Simulation summary

Crystal & Space group & System & Functional & Result & experiment \\
\hline
B12GeC2 & Cm & +1.2% uniaxial strain along [001] & HSE06@PBE & calculated band gap 3.11 eV & - \\
MnFe2PdNi8 & P4mm & - & vdW-DF-cx & net moment 1.19 μB/atom & - \\
Sn2Si3Ge4C & P3m1 & at 8 GPa & PBE & volume 20.3 Å³/atom & - \\
monoclinic gallium(III) sulfide & - & - & PBE+D3(BJ) & calculated band gap 1.88 eV & band gap 3.2 eV \\
hexagonal close-packed zirconium & - & +2.25% shear strain between [0001] and [1-100] & CHGNet 0.3.0 (machine-learned potential) & energy relative to the unstrained cell 0.298 meV/atom; shear stress 0.185 GPa & - \\
MgZn$_3$Te$_4$ (magnesium zinc telluride) & P6$_3$mc, no. 186 & - & LDA & mean electron mass 0.11 m_e & - \\
CsInO$_2$ (cesium indium oxide) & P6$_3$/mmc, no. 194 & at 8 GPa & HSE06@PBE & calculated smallest direct gap 3.991 eV & - \\
InGaAl3As5 & Imm2 & - & PBEsol & energy of formation -0.35 eV/atom & - \\
CoNi$_3$Si$_8$ (cobalt nickel silicide) & Pm$\bar{3}$m, no. 221 & - & r²SCAN & volume 12.8 Å³/atom & - \\
K2SnI6 & P4/mnc & - & PBE & density 4.015 g/cm³; mean distance to the nearest neighbour 3.108 Å; lattice constant a 7.988 Å; lattice constant c 12.42 Å; mean distance from the I site to its first shell of neighbours 2.915 Å & - \\
Fe2CoNi & P2/m & +1% uniaxial strain along [010] & PET-OMat-S (machine-learned potential) & energy relative to the unstrained cell 0.573 meV/atom; uniaxial stress, positive in tension 1.609 GPa & - \\
FeB-type TiSi & Pnma & +1% uniaxial strain along [100] & PBE & density of states within about 0.2 eV of the Fermi level 0.321 states/eV per atom; energy relative to the unstrained cell 0.783 meV/atom; uniaxial stress, positive in tension 1.653 GPa & - \\